First-principles data

Formula & Symmetry & System & Method & Remark & Substitutional energy [eV] \\
\hline
ordered W0.5Mo0.5N & #194 & P substituting for N, site fraction 1/16 & GGA-PBE & doubtful: it includes the strain energy of another functional's geometry & 2.1 \\
GaLi5N2Te & #123 & Cl substituting for Te, site fraction 1/4 & GGA-PBE & doubtful: it includes the strain energy of another functional's geometry & -1.3 \\
CaFCl & #194 & Sc substituting for Ca, site fraction 1/8 & GGA-PBE & doubtful: it includes the strain energy of another functional's geometry & 2.3 \\
ordered GaAs0.25P0.25Sb0.5 & #6 & Si substituting for P, site fraction 1/4 & r²SCAN & - & 1.2 \\
HgSb2O6 & #162 & Si substituting for Sb, site fraction 1/6 & SevenNet-l3i5 (machine-learned potential) & - & -2.1 \\
Sc2Ge2S5 & P-3m1 & As substituting for S (next to 3 Ge and 3 Sc), 1 in 20 & rev-vdW-DF2 & - & 1.7 \\
lithium zinc nitride & #216 & Mg substituting for Li, site fraction 1/16 & PET-OMAD-S (machine-learned potential) & - & 0.6 \\
AlTaTiC & #164 & Ga substituting for Al, site fraction 1/8 & r2SCAN+SOC & doubtful: it includes the strain energy of another functional's geometry & 0.0 \\